Simulation summary

We ran HSE06+D3(BJ) on the S_O defect near the amorphous SiO2/1L MoS2 interface (4.1 Å into the amorphous SiO2 from interface 2, at a site bonded to 2 Si, Fermi level at the VBM of monolayer MoS2, against orthorhombic S8 and O2 molecules) (remark: one site in one model; not checked against measurements) and found that its E_f (q = 0) is 3.21 eV.
When the etch step *OH + *OH → *O + H2O(g) (H2O forming from OH and a neighbouring OH; once the site has reacted with 2 HF) on pristine monoclinic WO3(001) (1.08 nm² slab cell) is calculated with transition-state theory on ωB97M-V//r²SCAN+rVV10 (remark: not checked against measurements; the initial surface may have a lower form; the products lie above the transition state), the log10 of the rate constant of the barrier-crossing step at 25 °C, with k in s⁻¹ is -2.9, the log10 of the rate constant of the barrier-crossing step at 250 °C, with k in s⁻¹ is 4.0 and the log10 of the rate constant of the barrier-crossing step at 600 °C, with k in s⁻¹ is 7.6.
We ran HSE06//r²SCAN+rVV10 on the removal of one surface atom as SiF4(g) on (0001) face of α-quartz (SiO2), originally adsorbate-free and capped by Si-O-Si bridges, with 1.4 × 10¹⁴ O atoms/cm² each replaced by 2 F (1.44 nm² slab cell) (remark: not checked against measurements; an upper bound) and found that its lowest-energy removal cost among the sites examined, any ligands taken off the surface is 5.90 eV.
We ran G₀W₀@r²SCAN + r²SCAN relaxation energies on interstitial Ti (Ti_i) in Si2CN4 [Aea2, #41] (remark: a lower state may be missing; less sure for a partly filled d or f shell; a charge may not be stable; an unsure finite-size correction; the carriers may be the host's own; the host's gap may be too narrow; not converged with the cell's size; not checked against measurements) and found that its (2-/3-) defect level above the top of the valence band is 6.51 eV.